fluorite-type CoSi2 (space group Fm-3m), +1.6% biaxial strain in the (001) plane by GFN1-xTB (tight binding) -> E_strained − E_unstrained 3.559 meV atom⁻¹, ⟨σ_∥⟩ (tension positive) 2.578 GPa
ordered CsBa1.5Sr1.5 (space group No. 160), -1% uniaxial deformation along [0001] by PET-OMat-S (machine-learned potential) -> E_strained − E_unstrained 0.364 meV atom⁻¹, σ (uniaxial, tension positive) -0.174 GPa
BN (space group No. 216), (001) biaxial strain, ε = +2% by PBE+D4 -> E_strained − E_unstrained 12.38 meV atom⁻¹, ⟨σ_∥⟩ (tension positive) 16.71 GPa
Al2InGa3Sb6 (space group P31m), -2.4% biaxial strain in the (0001) plane by MACE-MPA-0 (machine-learned potential) -> E_strained − E_unstrained 12.08 meV atom⁻¹, ⟨σ_∥⟩ (tension positive) -2.702 GPa